Li2Be2CTe (#99) was studied in PET-OMat-S (machine-learned potential) (remark: doubtful: it relaxed to a cell whose proportions differ from the given one's by over 8%; without LO-TO splitting), where its highest zone-center phonon equals 641 cm⁻¹.
AlB7N7P (#44) was studied in DFT-LDA, where its calculated band gap equals 0.0 eV.